DFT results

crystal; symmetry; case; method; remark; electron band mass [m₀]; experimental value
cubic BTO; Pm3̄m, no. 221; -; GLLB-SC; -; 0.76; BaTiO3 (phase not stated): electron mass = 10 m_e (smallest effective mass, slightly oxygen-deficient)
BaSrHfSnO₆; F4̄3m, no. 216; -; TPSS; -; 0.34; -
KH₂PO₃Te; Cm, no. 8; under uniaxial strain of -1.2% in the [010] direction; r2SCAN; -; 0.69; -
MgSc2SiO6; P-6m2; -; vdW-DF-C09; -; 0.61; -
lithium aluminium hydride; I4₁/a, no. 88; under uniaxial strain of +1% in the [001] direction; PBE+D3(BJ); -; 0.51; -
Ge3Si3N8; Cc; -0.75% biaxial strain in the (001) plane; PBE; -; 0.38; -
ordered MoSe₀.₅Te₁.₅; P3m1, no. 156; -; LDA; -; 0.51; -
TiSi3O8; P-4m2; -1% uniaxial strain along [001]; PBEsol; doubtful; 2.30; -